- monoclinic ZrO2, Li substitutional on Zr (Li_Zr), charge -2, spin 1/2, about C1 symmetry, nucleus: Zr with 7 O at 2.05 to 2.27 Å, 4.77 Å from the atom with the most spin: PBEsol on HSE06 geometries (remark: this charge is never the stable one; the isotropic part is numerically unsure by about 3 MHz; the isotropic part lacks core polarization) isotropic component of the ⁹¹Zr hyperfine tensor -0.21 MHz
- ordered Hf0.5Zr0.5O2 in Pc, #7, H–Al complex (H_i–Al_Zr), polar orthorhombic phase, Hf and Zr in alternate (001) planes, charge +1, spin 1/2, about C1 symmetry, nucleus: Zr with 7 O at 2.04 to 2.25 Å, 2.04 Å from the atom with the most spin: HSE06 (remark: a lower, rearranged state exists; the isotropic part is numerically unsure by about 3 MHz; the isotropic part lacks core polarization) isotropic component of the ⁹¹Zr hyperfine tensor 14.2 MHz